With r²SCAN+U, we obtain for WMnSr2O6 (P21/c) an elastic constant (C46) of 0.8 GPa. With r²SCAN+rVV10, we obtain for La6CBi2N (Fm-3m) an elastic constant (C11) of 139 GPa, an elastic constant (C12) of 39.3 GPa and an elastic constant (C44) of 35.4 GPa. With r²SCAN+rVV10, we obtain for (C6H10N2)(ClO4)2 (P-1) an energy above hull of 717 meV/atom, a cohesive energy of 3.96 eV/atom and a density of 1.93 g/cm³. Calculations on Zr2CSb (P63/mmc) with r²SCAN yield a plasma frequency of 4.84 eV, a rms Fermi velocity of 5.75 ×10⁵ m/s, a resistivity times mean free path of 12.5 ×10⁻¹⁶ Ω m², a lowest plasma frequency of 4.00 eV, a highest plasma frequency of 5.21 eV and a resistivity times mean free path along best axis of 10.8 ×10⁻¹⁶ Ω m². With r²SCAN, we obtain for Zn2MgSe3 (Cc) an elastic constant (C11) of 98.3 GPa, an elastic constant (C12) of 43.5 GPa, an elastic constant (C13) of 36.0 GPa, an elastic constant (C22) of 98.6 GPa, an elastic constant (C23) of 37.0 GPa and an elastic constant (C33) of 104 GPa. Calculations on PuAc3Rb3O8 (R-3m) with r²SCAN+U yield a sizes of spin moments (with spin-orbit coupling, Pu) of 3.41 μB and a net spin moment (with spin-orbit coupling) of 3.85 μB per formula unit. Calculations on ScNi5Ga7 (Imm2) with r²SCAN yield a volume of 13.4 Å³ per atom. With r²SCAN+rVV10, we obtain for CaGeBi (Cmcm) a states at the Fermi level per eV per atom of its element (Ca 3d) of 0.26, a states at the Fermi level per eV per atom of its element (Ge 4s) of 0.049, a states at the Fermi level per eV per atom of its element (Ge 4p) of 0.29, a states at the Fermi level per eV per atom of its element (Bi 6s) of 0.036 and a states at the Fermi level per eV per atom of its element (Bi 6p) of 0.41. Calculations on TlLi2F5 (Cmcm) with r²SCAN with spin–orbit coupling yield a valence spin splitting of 0.00 meV, a valence spin splitting coefficient α of 0.00 eV Å, a conduction spin splitting of 0.00 meV and a conduction spin splitting coefficient α of 0.00 eV Å. With r²SCAN, we obtain for CuRuNiSi (F-43m) a permittivity at 633 nm (ε1) of -4.4 and a permittivity at 633 nm (ε2) of 17. Calculations on Ni2LaGeP (P4/nmm) with r²SCAN yield an electrons per atom (filled shells, La 5d) of 2.4, an electrons per atom (filled shells, La 4f) of 0.2, a band centre from the Fermi level (filled shells, La 4f) of -2.03 eV, an electrons per atom (filled shells, Ni 3d) of 8.9, a band centre from the Fermi level (filled shells, Ni 3d) of -2.06 eV and an electrons per atom (filled shells, Ge 4s) of 1.4. Calculations on AcLi2RbSb2 (P-3m1) with r²SCAN+rVV10 yield an energy above hull of 0.0 meV/atom, a cohesive energy of 3.22 eV/atom, a density of 4.98 g/cm³ and a formation energy with spin-orbit coupling of -0.970 eV/atom.